Computed values

polar orthorhombic HfO$_{2}$ [Pca2$_{1}$], defect pair of substitutional Sc on the Hf site and substitutional Ta on the Hf site (ScHf–TaHf), charge +1, spin 1/2, about C1 symmetry, nucleus: O with 2 Hf at 2.02 to 2.12 Å and 1 Sc at 2.14 Å, 2.67 Å from the atom with the most spin by HSE06 (remark: the electron may be partly the host's own) → principal ¹⁷O hyperfine value (smallest in size) 0.93 MHz, principal ¹⁷O hyperfine value (middle in size) 1.15 MHz, principal ¹⁷O hyperfine value (largest in size) -21.4 MHz, core-polarization part of the isotropic ¹⁷O hyperfine coupling 6.14 MHz
alpha-Al$_{2}$O$_{3}$ [R-3c], substitutional Ca on the Al site (CaAl), charge +2, spin 3/2, about C3 symmetry, nucleus: O with 4 Al at 1.85 to 1.99 Å, 2.65 Å from the atom with the most spin, mean of 3 alike by HSE06 (remark: the ground state is unsure) → principal ¹⁷O hyperfine value (smallest in size) 0.41 MHz, principal ¹⁷O hyperfine value (middle in size) 0.43 MHz, principal ¹⁷O hyperfine value (largest in size) -3.50 MHz, core-polarization part of the isotropic ¹⁷O hyperfine coupling 1.01 MHz
monoclinic ZrO$_{2}$, defect pair of substitutional Al on the Zr site and substitutional N on the O site (AlZr–NO), charge -1, spin 1/2, on the O site with 3 Zr at a mean 2.09 Å, about C1 symmetry, nucleus: O with 1 Al at 1.86 Å and 2 Zr at 2.02 to 2.14 Å, 2.76 Å from the atom with the most spin by HSE06 (remark: this charge is never the stable one) → principal ¹⁷O hyperfine value (smallest in size) -3.18 MHz, principal ¹⁷O hyperfine value (middle in size) -3.23 MHz, principal ¹⁷O hyperfine value (largest in size) -11.0 MHz, core-polarization part of the isotropic ¹⁷O hyperfine coupling 1.84 MHz